DFT results

triclinic BiTe₂Br₄ in P1̄ by r2SCAN+rVV10 -> m*_DOS,e 2.58 m0, minimum directional electron effective mass 1.13 m0, m*e along the heaviest axis 21.12 m0, energy of the next band above the CBM at the same k-point, relative to the CBM 1.13 eV, hole density-of-states effective mass 6.84 m0, effective hole mass mh* along the direction of smallest mass 2.53 m0
C14 Laves phase ScTc₂, temperature: 300 by PET-OMAD, anharmonic (SCPH), on a structure that the potential relaxed and DFT didn't -> static ω_min in the supercell (SCPH, ML potential, T = 300 K) 48 1/cm, SCPH static frequency of the lowest cell-doubling phonon at room temperature with an MLIP 48 1/cm, lattice anharmonicity σ from SCPH calculations at room temperature with a machine-learned force field 0.12, F_vib(300 K, SCPH, MLIP) -13.7 meV/atom, lowest temperature of dynamical stability from SCPH with an MLIP 0.0 K
tetragonal Li₂MgSnS₄ in I4̄, start: r²SCAN by GW (G₀W₀@r2SCAN) -> computed energy gap 4.44 eV
pyrite-type cadmium peroxide, carriers: electrons by PBEsol, with the gap widened to HSE06's -> ion-clamped dielectric constant (Eg increased to the HSE06 value) 3.8, static relative permittivity εr with the bandgap opened to match HSE06 9.4
rhombohedral HgMnBr₄ in R3̄m by r2SCAN+U+rVV10 -> m*_DOS,e 0.32 m0, smallest splitting between the lowest and next conduction bands near the conduction band minimum 1.51 eV, minimum directional electron effective mass 0.44 m0, m*e along the heaviest axis 0.67 m0, energy of the next band above the CBM at the same k-point, relative to the CBM 2.18 eV, hole density-of-states effective mass 3.11 m0
barium monoferrite (BaFe2S4) in I4/m by r2SCAN+rVV10 -> effective mass of electrons 2.82 m0
tetragonal Hf₂Zn in I4/mmm by isotropic Eliashberg theory in PBEsol -> Tc (isotropic Migdal–Eliashberg) 0.6 K
AgC5N6H3 in P21/c by r2SCAN+D4 -> computed energy gap 1.50 eV
NbMo5 in Cmmm by r2SCAN -> formation energy from the elements -0.04 eV atom⁻¹
monoclinic Ca₂PdTiO₆ in P2₁/c by QSGW -> computed energy gap 2.31 eV
β-gallium oxyhydroxide by HSE06, on the structure from r2SCAN+D4, of the electrons alone, at long wavelengths -> index of refraction calculated with HSE06 1.879, optical birefringence from the HSE06 hybrid functional 0.021 [expt.: GaO(OH) (orthorhombic, Pnma): refractive index 1.84]
trigonal PbSbTe in P3̄m1 by r2SCAN -> atomic volume 36.3 Å³/atom
rhombohedral Ag₂IrI₆ in R3̄ by r2SCAN+rVV10 -> width of the photon-energy interval showing hyperbolic behaviour 0.00 eV, C* 4, CIELAB L* 57, color coordinate a* -1, b* color value (+ yellow, − blue) 3, minimum plasma energy over polarizations 1.35 eV
tetragonal Ba₂ZnF₆ in I4/mmm by r2SCAN+rVV10 -> ρ 5.67 g/cm3, energy above the lowest-energy combination of other phases -6 meV/atom, E_coh 4.99 eV atom⁻¹
hexagonal ZrTiGa in P6₃/mmc by PBEsol -> formation energy from the elements -0.41 eV atom⁻¹
trigonal rubidium hexafluorohafnate in P3̄m1 by r2SCAN, of the electrons alone -> refr. index 1.460, birefringence magnitude 0.016
cubic SrYHg₂ in Fm3̄m by r2SCAN -> total magnetic moment per atom 0.00 μB per atom
Ga4GeAs3 in P-43m by r2SCAN -> atomic volume 22.9 Å³/atom
Pb2InS2Cl in P3m1 by r2SCAN with spin-orbit coupling -> r²SCAN single-axis weight of the spin polarisation at the bottom of the conduction band 76 %, r2SCAN spin splitting at the conduction band minimum 45 meV, r²SCAN VB-edge uniaxial spin fraction 50 %, VBM spin splitting (r2SCAN) 0.000 meV, Rashba coupling strength αR at the bottom of the conduction band in r2SCAN 1.06 eV Å
rhombohedral MgInGaS₄ in R3m by r2SCAN+rVV10 -> maximum phonon frequency ω_max at the Gamma point (no NAC) 448 1/cm, Raman shift of the most intense peak 108 1/cm, scattering efficiency S of the strongest band at Raman shifts above 50 cm⁻¹ 1168.2 10⁻⁹ per cm and steradian, total Raman efficiency S_tot for shifts above 50 cm⁻¹ without LO lines 3343.1 10⁻⁹ per cm and steradian, area of the strongest Raman peak normalized to the total area above 50 cm⁻¹ (LO phonons omitted) 35 %
t-lanthanum vanadate by r2SCAN -> ρ 4.63 g/cm3, energy above the lowest-energy combination of other phases -172 meV/atom, E_coh 6.60 eV atom⁻¹
tetragonal Ca₂ZnN₂ in I4/mmm by an independent-particle absorption spectrum (r2SCAN, shifted to HSE06's gap) -> birefringence (λ = 589 nm) 0.688, refractive index at 589 nm 2.60, computed blueshift of the optical absorption onset from the electronic band gap 0.96 eV
rhombohedral CaSnS₃ in R3̄ by r2SCAN+rVV10 -> maximum phonon frequency ω_max at the Gamma point (no NAC) 344 1/cm, Raman shift of the most intense peak 334 1/cm, scattering efficiency S of the strongest band at Raman shifts above 50 cm⁻¹ 2048.4 10⁻⁹ per cm and steradian, total Raman efficiency S_tot for shifts above 50 cm⁻¹ without LO lines 2973.8 10⁻⁹ per cm and steradian, area of the strongest Raman peak normalized to the total area above 50 cm⁻¹ (LO phonons omitted) 69 %
Pb2DyTaO6 in R3 by PBEsol -> atomic volume 14.4 Å³/atom
tetragonal Hf₂ZrGeO₈ in I4̄2m by r2SCAN -> computed energy gap 4.82 eV
hexagonal BaPtSi in P6₃/mmc by r2SCAN, from the optical spectrum -> Drude plasma frequency 4.76 eV
La2Ir2GeAs in Imm2 by r2SCAN -> total magnetic moment per atom 0.00 μB per atom
ThSi2-type barium digermanide in I4₁/amd by r2SCAN+rVV10 -> solar absorptivity of a planar surface 50 %, Q_LSP (−ε′/ε″) at 633 nm 0.23, reflectance at 633 nm 45 %, T_vis (daylight, 10 nm thick film) 45 %, reflectance difference between polarizations at 633 nm 22 points, plasma frequency anisotropy ωp,mid/ωp,max along the principal axes 1
orthorhombic ScAlB₄ in Immm by r2SCAN -> atomic volume 9.3 Å³/atom
rhombohedral Li₅VB₄ in R3̄m by r2SCAN -> electrical resistivity due to phonon scattering at room temperature in the direction of highest conductivity, calculated with r²SCAN 8.11 μΩ-cm, ρ_max/ρ_min over crystal directions in r2SCAN 9.86, phonon contribution to the resistivity at 77 K (Ziman formula, r2SCAN meta-GGA) 1.01 μΩ-cm, phonon-limited temperature coefficient of resistivity α (300 K) 0.43 % per K, r2SCAN Drude scattering time τ at room temperature 18.0 fs, Drude plasma frequency calculated with r2SCAN 4.85 eV
leucite (KAlSi₂O₆) in I4₁/a by r2SCAN+rVV10 (remark: without LO-TO splitting) -> maximum zone-center phonon frequency (no LO-TO splitting) 1152 1/cm
CsAg2HS2 in P3m1 by r2SCAN -> ρ 4.85 g/cm3, energy above the lowest-energy combination of other phases 116 meV/atom